## FeCo3PtNi3 (P4mm, No. 99), +1% [001] uniaxial strain
GGA-PBE results
density of states within about 0.2 eV of the Fermi level: 1.046 states/eV per atom
spin polarisation near the Fermi level: -65.93 %
largest spin moment on one atom: 2.788 μB
energy relative to the unstrained cell: 0.586 meV/atom
uniaxial stress, positive in tension: 1.696 GPa

## BiRuFe2O6 (R3, No. 146)
GGA-PBEsol results
density of states within about 0.2 eV of the Fermi level: 0.513 states/eV per atom
spin polarisation near the Fermi level: -88.09 %
largest spin moment on one atom: 3.643 μB